DFT results

Cu2Ge3O8 in C2/m; mBEEF (remark: not the ground state); electron effective mass: 4.03 m_e
ordered PtSe0.125S0.875 in P1; HLE17; electron effective mass: 0.53 m_e
K3NaH4S4 in P1; TASK; electron effective mass: 0.68 m_e
Ag6RbCsS4 in C2/m; mBEEF; electron effective mass: 0.53 m_e
MoWSSe3 in P2/m; rVV10 (remark: doubtful); electron effective mass: 0.63 m_e
LaFI2 in P63/mmc; TASK (remark: doubtful: the run may have ended in a false, metastable or unconverged electronic or spin state); electron effective mass: 2.19 m_e
barium bismuth oxyborate in C2/m; r²SCAN; electron effective mass: 0.78 m_e
Cd2BaCs2O4 in C2/m; r²SCAN; electron effective mass: 0.41 m_e
BiInRb2I6 in R3; AM05; electron effective mass: 0.21 m_e
CdSn3At8 in Pm; r2SCAN+rVV10; electron effective mass: 0.23 m_e
MgTa2Se4 in Pnnm; GGA-PBEsol; electron effective mass: 0.50 m_e
Y2CBr2 in R-3m, freestanding sheet, 3 layers; r2SCAN+D3(BJ)-ATM; electron effective mass: 0.37 m_e
AgNaC2 in P4/mmm; TASK; electron effective mass: 0.39 m_e
OsGe in P213; TM; electron effective mass: 3.55 m_e
CsPb2F5 in I4/mmm; r²SCAN; electron effective mass: 0.43 m_e
CaTlI3 in P21/m, sheet, 1 layer; r2SCAN+rVV10; electron effective mass: 1.09 m_e
In8Te2Se3S3 in Cm; r2SCAN+D3(BJ); electron effective mass: 0.14 m_e
GaSn2CuO4 in C2/m; r2SCAN+D3(BJ)-ATM; electron effective mass: 0.69 m_e
AsSeCl in C2/m, sheet, 2 layers; r2SCAN+D3(BJ); electron effective mass: 0.54 m_e
CsRb3C4O4 in Amm2; vdW-DF-C09; electron effective mass: 0.60 m_e
MgBa2S2I2 in I4/mmm; GGA-PBEsol; electron effective mass: 0.48 m_e
CdZn3Se2Te2 in P3m1; HISS; electron effective mass: 0.14 m_e
Ga2In3PAs4 in Cm; r2SCAN+rVV10; electron effective mass: 0.03 m_e
KRb2Ag3O6 in P2/m; r2SCAN-L; electron effective mass: 0.81 m_e